Simulation summary

crystal; case; theory; remark; result
Ru(CH2CHCHCH2)(PhEt) adsorbed on Ru(0001) precovered with 7.5 O per nm²; 1.59 nm² cell, PhEt: ethylbenzene; rev-vdW-DF2; "an adsorbate's ring lies on the surface, and has nearly left its metal; an adsorbed state may be short-lived"; "net Bader charge on the adsorbate 0.22 e; work function change on adsorption -1.44 eV; highest harmonic wavenumber of the adsorbate 3113 cm-1"
SiHI2 adsorbed on Si-terminated tetragonal WSi2(112) precovered with 12.9 O per nm²; 1.24 nm² cell; rev-vdW-DF2; "the surface itself rearranges; may include a further rebuilding of the surface"; "net Bader charge on the adsorbate -0.10 e; work function change on adsorption -0.32 eV; highest harmonic wavenumber of the adsorbate 2152 cm-1"
CF4 adsorbed on bare wurtzite-phase ZnO(10-10); undissociated, 0.75 molecules/nm²; r2SCAN+rVV10; -; "net Bader charge on the adsorbate -0.02 e; vacuum level shift on adsorption -0.16 eV"
BCl3 on α-quartz SiO2(0001) with a surface F density of 9.7 nm⁻²; undissociated, 0.70 molecules/nm²; r2SCAN+rVV10; -; "net Bader charge on the adsorbate 0.02 e; vacuum level shift on adsorption -0.03 eV"
SiHCl2 adsorbed on Ni-terminated δ-Ni2Si(100) (axes b < a < c) precovered with 5.7 Cl per nm²; 1.05 nm² cell; rev-vdW-DF2; the layer rearranges into a higher form than its reference, and a lower one may exist; "net Bader charge on the adsorbate 0.09 e; work function change on adsorption -0.22 eV; highest harmonic wavenumber of the adsorbate 1595 cm-1"
atomic H adsorbed on Al-terminated RuAl(100) precovered with 2.5 (EtCp) per nm²; in-plane cell area 1.61 nm²; rev-vdW-DF2; "the layer rearranges into a higher form than its reference, and a lower one may exist; the search may have missed a lower arrangement of the layer"; "net Bader charge on the adsorbate -0.42 e; work function change on adsorption 0.06 eV; highest harmonic wavenumber of the adsorbate 1821 cm-1"
N2H4 adsorbed on bare Ta(110); coverage 0.81 per nm², intact; r2SCAN+rVV10; -; "net Bader charge on the adsorbate -0.02 e; work function change on adsorption -1.12 eV"
CH3C(CH2)N(ads) on CoSi2(111) with Si termination and a precoverage of 16.1 Si/nm²; in-plane cell area 1.12 nm²; rev-vdW-DF2; -; "net Bader charge on the adsorbate -1.36 e; work function change on adsorption -0.68 eV; highest harmonic wavenumber of the adsorbate 3056 cm-1"